At the r2SCAN+rVV10 level, CaPt2As (Pnma) shows a magnetic moment of 0.0 μB/atom.

At the GGA-PBEsol level, Pt₂OsMo₃ (Pmma) shows a magnetic moment of 0.0 μB/atom.

At the r²SCAN level, Pt₃Li₂ (P4₃32) shows a magnetic moment of 0.0 μB/atom.

According to GGA-PBEsol, Ti5Pd25Te8 (I4/m) has a magnetic moment of 0.0 μB/atom.

According to optB86b-vdW, ordered InTe₀.₅S₀.₅ (R3m) has a magnetic moment of 0.0 μB/atom.

At the r²SCAN level, YCuSn (F-43m) shows a magnetic moment of 0.0 μB/atom.

At the r²SCAN level, CaMgSi (P63/mmc) shows a magnetic moment of 0.0 μB/atom.

At the r²SCAN level, Ga₃CuP₂S₂ (P-4m2) shows a magnetic moment of 0.0 μB/atom.

At the r2SCANh level, La2Ir2O7 (Fd-3m) (remark: the magnetic order is undecided) shows a magnetic moment of 0.0 μB/atom.

At the r²SCAN level, SnAlTi₆O (Pmn2₁) shows a magnetic moment of 0.0 μB/atom.

According to r²SCAN, PdAlF5 (C2/c) has a magnetic moment of 0.0 μB/atom.

At the r²SCAN level, Re₂WN₃ (P4/mmm) shows a magnetic moment of 0.0 μB/atom.

According to r²SCAN, FeRuIrGe (P4/nmm) has a magnetic moment of 1.1 μB/atom.

According to r²SCAN, Fe6Ga2N (Fm-3m) has a magnetic moment of 0.0 μB/atom.

According to r²SCAN, lanthanum platinum borocarbide (I4/mmm) has a magnetic moment of 0.0 μB/atom.

At the r2SCAN+U level, dichromium pentoxide (Pnma) shows a magnetic moment of 0.0 μB/atom.